Pd adatom at a close-packed Pt(100) step by RPBE (remark: the same calculation in r2SCAN+rVV10 missed its lab check on metal adatoms) => E$_{ads}$ at the step foot (vs. free atom, negative = bound) -3.156 eV
the aqueous cleavage of the Si-O bond of Si(OH)F2-OSiH3 (a cluster model of SiO2) by water, 6 further explicit waters, in pure water, associative path by LC-ωPBE-D3(BJ)/SMD//B3LYP-D4 (remark: this method missed its lab check) => ΔG‡ at 25 °C (maximum rise in G from the reactants or any prior minimum) 32.8 kJ mol⁻¹, lg(k/s⁻¹) per bond from Eyring theory in pure H2O at 25 °C 7.0
short-circuited Ru/wz-Zn$_{0.67}$Mg$_{0.33}$O/Ru heterostructure with all layers (0001)-oriented, 8 cation layers thick, ordered alloy with zigzag minority-cation chains, hcp Ru strained to match the film, single domain, abrupt interfaces by r2SCAN+rVV10 (remark: not checked against measurements) => minimum principal strain of the electrode matched to the film (tensile positive) -0.2 %, highest eigenvalue of the in-plane strain tensor of the electrode matched to the film (tension positive) -0.2 %
thermal ALD of ZrAl3 on Al-terminated D023-ZrAl3(110) from Zr(N(CH3)2)4, then AlCl3, then H2, doses: 10 Pa for 2 s then 100 Pa for 10 s then 100 Pa for 10 s, with 5 s purges by a mean-field microkinetic model on optB88-vdW//rev-vdW-DF2 (worse than guessing on published processes) (remark: this model missed its lab check; growth from the precursor alone may be false; the model has no sink for the precursor's carbon, so any that stays limits growth; some by-products' volatility is assumed; saturation is unsure, as dense layers rebuild the surface; etching, with solid C favoured; that may be false, as this functional puts deposition too far uphill; the amount may depend on the film's assumed reach; the precursor alone deposits more if its residues can form a compound; etching may be this functional's error) => net Al gain per ALD cycle at a substrate temperature of 400 °C -11 atoms/nm², net Zr gain per ALD cycle at a substrate temperature of 400 °C -3.8 atoms/nm²
clean NiSi(010) surface (indexed in Pnma with b as the shortest axis), intact adsorbed Hf(NMe2)4, adsorbed at an areal density of 0.44/nm² by r2SCAN on r2SCAN+rVV10 geometries (remark: the thin slab distorts; the surface is metastable, as it has a lower form; partly dissociated, with a bond stretched by over 18%) => Φ (with adsorbate) 3.81 eV
step CH$_3$C(CH$_2$)CH$_2$* → CH$_2$CCH$_2$* + CH$_3$* on the (001) surface of η2-CuAl (b < c < a) with Al/Cu termination by harmonic transition-state theory on rev-vdW-DF2 (remark: this method missed its lab check on barriers) => base-10 logarithm of the forward reaction rate constant in s⁻¹ at 200 °C -5.3, base-10 logarithm of the forward reaction rate constant in s⁻¹ at 300 °C -2.1, base-10 logarithm of the forward reaction rate constant in s⁻¹ at 400 °C 0.1, log10 of the reverse reaction rate per site in s⁻¹ at unit coverages and 300 °C -3.7
amorphous phase of In-Ga-Zn-O with 2:3:1 cation stoichiometry, Ga atom (bonded to 4 O; 3.43 Å from the defect) at interstitial H (charge +1; as a hydroxyl; nearest metals Ga at 2.4 Å, Ga at 2.7 Å, Ga at 2.7 Å, Ga at 3.4 Å and In at 3.5 Å) by r²SCAN (remark: such values missed their lab check; a learned potential made the glass) => NQCC C_Q for Ga-71 24.8 MHz, electric field gradient asymmetry parameter 0.31
bare Rh(111), Cl atom (bonded to 3 Rh of the surface; one of 2 alike) of the adsorbed product of the step SiH2Cl* → SiH2* + Cl* (earlier: SiH2Cl2 dissociates at its bond to Cl), coverage 1.01 per nm² by r2SCAN on r2SCAN+rVV10 geometries (remark: the product may have lower forms) => net Bader charge of the chlorine atom in the ground state -0.40 e, Q$_{Bader}$ of Cl (final state, incl. core-hole charge) -0.01 e, Bader electron gain ΔN of the adsorbate in response to core ionization (overestimates the transferred charge) 0.65
Ag substituting for Al at the (211) twin boundary in θ-CuAl2, one solute atom per 0.74 nm² by r²SCAN (remark: not checked against measurements) => lowest segregation energy, referenced to a substitutional site in bulk CuAl$_2$ (negative values favour segregation) -0.38 eV
clean Ni(111), reaction H2 → H* + H* (dissociative adsorption), 0.83 nm² surface cell by r2SCAN+rVV10 (remark: this method missed its lab check on barriers) => surface reaction barrier from the adsorbed reactant, E$_{act}$ 0.06 eV, relative energy of the transition state (zero = separated reactants) -0.28 eV, reverse reaction barrier 0.92 eV, energetic span δE, max(E$_j$ − E$_i$) with state j after state i 0.06 eV
Si-C bond scission of Si(OH)$_3$-CH$_2$F by water in aqueous solution (cluster model of an as-made or plasma-exposed low-k film), associative mechanism in pure water, 3 extra explicit H2O, alternative to the lowest-energy path found by PBE0-D3(BJ)/SMD//B3LYP-D4 (remark: this method missed its lab check) => ΔG‡ at 25 °C (maximum rise in G from the reactants or any prior minimum) 175.5 kJ mol⁻¹
silylated SiO$_2$ (α-cristobalite, (101) face) with 2.4 –OSi(CH₃)₃ and 2.4 residual OH per nm², C atom (in a molecule with no bond to the surface; bonded to 2 H, N and C) of intact adsorbed (3-aminopropyl)triethoxysilane, adsorbed at an areal density of 0.61/nm² by PBEsol ΔSCF on r2SCAN+rVV10 geometries (remark: not checked against measurements; one of several forms of this termination) => core-level C 1s binding-energy shift (relative to C bonded to 2 H, N and C in gaseous APTES) -0.56 eV
intermediate in the aqueous cleavage of the Si-C bond of SiF3-CH2F (a cluster model of a low-k film, as made or after a plasma) by water, 3 further explicit waters, in pure water, associative path; at this point: adduct by ωB97M-V/SMD//B3LYP-D4 => Wiberg bond index of the Si–C bond to the leaving group 0.72, intrinsic atomic orbital (IAO) charge on the Si center 1.92 e, IAO charge q(C) of the leaving atom -0.40 e, new-bond Si–O Wiberg index 0.67
substitutional Au on the Ti site in amorphous Ti$_{35}$Al$_{15}$N$_{50}$, avg. over sites by RPBE on r2SCAN geometries (remark: not checked against measurements; a learned potential made the glass; sites were chosen for an easy hop of the host's atom) => migration barrier into a neighboring Ti vacancy 0.62 eV
indium gallium oxide (amorphous, 3 In per 1 Ga), In atom (bonded to 5 O; 3.84 Å from the defect) at an O vacancy holding one H (charge +1; as H on metal; the missing O was bonded to 3 In and 1 Ga; nearest metals In at 2.0 Å, In at 2.4 Å, Ga at 2.5 Å, In at 2.6 Å and In at 2.8 Å) by r²SCAN (remark: not checked against measurements; a learned potential made the glass; includes a lasting rearrangement of the glass; without the cell's charged background, about 0.2 eV higher per unit of positive charge; with the core hole its sign may differ) => initial-state indium 1s core-electron binding energy minus its mean value in the film without defects 0.12 eV, initial-state chemical shift of the In 1s XPS binding energy from the same atom's defect-free value -0.27 eV
adsorbed CH$_3$O on the ruthenium (0001) surface already bearing 1.9 methylcyclopentadienyl groups per square nanometer, surface cell area 1.59 nm² by rev-vdW-DF2 (remark: this method missed its lab check on clean surfaces; the clean surface's cell may differ in width) => adsorption energy penalty vs. the clean surface (positive = weaker binding) 0.09 eV
HfO$_2$/SiO$_2$/Si(001), O atom (bonded to 3 Hf at 2.02 to 2.35 Å; 1.8 Å from the defect's centre; 4.9 Å into the amorphous HfO2 from the SiO2/HfO2 interface nearest the channel's lower face) at an O vacancy (charge +2; 4.5 Å into the amorphous HfO2 from the SiO2/HfO2 interface nearest the channel's upper face) in a stack by HSE06 ΔSCF (remark: atoms' shifts narrowly missed their lab check; one small model of the interface; includes a wider rearrangement of the stack; a final state kept from drawing electrons into an empty level) => E$_B$(O 1s, with defect) − E$_B$(O 1s, same atom without defect) 0.25 eV
[Cu(H$_2$O$_2$)(O$_2$)(H$_2$O)$_4$]⁺(aq), octahedral, triplet, ligand bound by 1 O and 1 OH, protonated at O and coordinated O; ligand, in any protonation state: peroxide by B3LYP-D4/C-PCM with no outer waters (remark: a ligand is largely a radical, so the oxidation state is only formal) => O-H bond distance (most positive H) 0.976 Å, vibrational zero-point energy 344.0 kJ mol⁻¹, Cu coordination number 6
O vacancy with added 2 F near the interface of nitrided SiO2 on the polar faces of 4H-SiC, 0.9 Å into the amorphous SiO$_2$ from interface 1, the Si face, (0001), of 4H-SiC against nitrided SiO$_2$ by HISS (remark: one site in one model; not checked against measurements) => passivation energy gain relative to 2 free F atoms (positive = bound), for charge 0 both with and without the added atoms 11.13 eV, binding energy (positive if bound) relative to 2 free F atoms (Fermi level at the VBM of 4H-SiC) 9.98 eV, binding energy (positive if bound) relative to 2 free F atoms (Fermi level at mid-gap of 4H-SiC) 11.13 eV, binding energy (positive if bound) relative to 2 free F atoms (Fermi level at the CBM of 4H-SiC) 11.13 eV
glassy Zn$_2$SiO$_4$, reaction Zn-O + H2 → Zn-H + H-O of one molecule with one Zn-O bond, at one typical 2.07 Å bond of the attacked ZnO5 unit, leaving-group O attached to 1 Si and 3 Zn, its other bonds at 96°, 117° and 121° to this one by r2SCAN+rVV10 (remark: this method missed its lab check on reaction energies; a learned potential made the glass; other bonds change too; the search is unsure in glasses with a metal; reducing the cations instead may be far more favourable) => reaction free energy ΔG (T = 25 °C, p = 1 bar for each gas) 2.01 eV, reaction free energy ΔG (T = 400 °C, p = 1 bar for each gas) 2.50 eV, reaction free energy ΔG (T = 900 °C, p = 1 bar for each gas) 3.15 eV
the reaction CC(O)CCHO* + O* → CC(O)CCO* + OH* on Ir(100) by rev-vdW-DF2 (remark: a much lower path may exist) => TS C···H distance (bond cleavage) 1.25 Å, d(H–O) at the transition state for the incipient bond 1.30 Å, magnitude of the TS imaginary frequency with the slab atoms held fixed 641 1/cm, net adsorbate charge at the transition state from Bader analysis -1.11 e, ZPE difference between transition state and initial state -0.15 eV
GaN(10-10), otherwise clean, with a single In in the closest top site of the same kind not bonded to the site, reaction NH3(g) + CH3* → NH2* + CH4(g) (exchange with a surface group; the molecule's H atom bonds to the surface group's C atom, and the rest of the molecule stays on the surface) at a surface Ga atom, H* on an N next to the site, 1.32 nm² cell by rev-vdW-DF2//r2SCAN+rVV10 (remark: not checked against measurements; a higher saddle may lie on the way; the barrier may be largely the molecule's release from another site; the saddle may be that of another motion) => surface reaction barrier from the adsorbed reactant, E$_{act}$ 1.44 eV, relative energy of the transition state (zero = separated reactants) -0.06 eV, ΔE‡_rev (referenced to an intermediate) 1.31 eV
F adatom on Hf(0001) by GGA-PBEsol (remark: the same calculation in r2SCAN+rVV10 missed its lab check on barriers) => lowest hopping diffusion barrier 0.317 eV
indium gallium oxide (amorphous, 2 In per 1 Ga), O atom (bonded to 3 In and 1 Ga; 2.87 Å from the defect) at two interstitial H from a split H2 (charge 0; as one H on metal and a hydroxyl; the metals nearest to either H are In at 1.7 Å, Ga at 2.5 Å, In at 2.7 Å, In at 2.8 Å and In at 3.0 Å) by LAK on r2SCAN geometries (remark: such values missed their lab check; a learned potential made the glass) => ¹⁷O NMR quadrupolar coupling parameter C_Q 2.03 MHz